DFT results

r2SCAN meta-GGA run on Zr2N (P42/mnm), (001)-oriented surface, Zr2N-terminated, with Zr2N beneath finished: γ_surf = 2.37 J m⁻²
r2SCAN meta-GGA run on TlTaS3 (Pnma), (001)-oriented surface, S-terminated, with Tl beneath finished: γ_surf = 0.16 J m⁻²
r2SCAN meta-GGA run on Mn3Co4Al (I4/mmm), (101)-oriented surface, terminated by a half-occupied layer of Al, with Co beneath finished: γ_surf = 2.68 J m⁻²
r2SCAN meta-GGA run on RbPbIO6 (P6322), (10-10)-oriented surface, terminated by Pb (out of PbI), with 2 O, 2 O, I (out of PbI) and 2 O beneath finished: γ_surf = 0.86 J m⁻²
r2SCAN meta-GGA run on SmPdSn (Pnma), (001)-oriented surface, Sm-terminated, with PdSn beneath finished: γ_surf = 1.40 J m⁻²
r2SCAN meta-GGA run on MgSn2F6 (P21/c), (001)-oriented surface, Sn-terminated, with F beneath finished: γ_surf = 0.32 J m⁻²
r2SCAN meta-GGA run on stannite Cu2ZnGeS4 (I-42m), (101) surface, ending in half a plane of Zn over S finished: γ_surf = 0.72 J m⁻²
r2SCAN+rVV10 run on AgInAl4Se8 (C2), (100)-oriented surface, Se-terminated, with AlSe and AgInAl2Se4 beneath finished: γ_surf = 0.58 J m⁻²